Calculations on an N atom (bonded to 2 C and Al; accepting an H bond from N; one of 3 alike) of intact adsorbed Al(NMe2)3 on β-Si<sub>3</sub>N<sub>4</sub>(0001) termination carrying 6.0 NH<sub>2</sub> + 6.0 NH per nm² (surface coverage 0.67 nm⁻²) with r2SCAN ΔSCF on r2SCAN+rVV10 geometries (remark: not checked against measurements) yield a N 1s ΔBE vs. N bonded to 2 C and Al in the gas-phase TDMAA monomer of -2.22 eV, an initial-state part of the N 1s shift (relative to N bonded to 2 C and Al in gaseous Al(NMe2)3) of -1.36 eV and a final-state (screening) part of the N 1s shift (relative to N bonded to 2 C and Al in gaseous Al(NMe2)3) of -0.86 eV.
With HSE06 ΔSCF on r2SCAN+rVV10 geometries, we obtain for an N atom (in C4H12HfN2; bonded to 2 C and Hf) of the adsorbed product of the step O-H* + O-Hf(NMe2)3* → (O)2Hf(NMe2)2* + HNMe2 (earlier: Hf(NMe2)4 binds at O-H and loses NMe2 as HNMe2) on hydroxylated m-HfO<sub>2</sub>(-111) slab with 2.3 singly coordinated and 2.3 bridge-bonded OH groups per nm² of surface (surface coverage 0.76 nm⁻²) (remark: not checked against measurements; the product may have lower forms) a N 1s binding energy minus that of N bonded to 2 C and one Hf in Hf(NMe2)4 gas of -0.35 eV.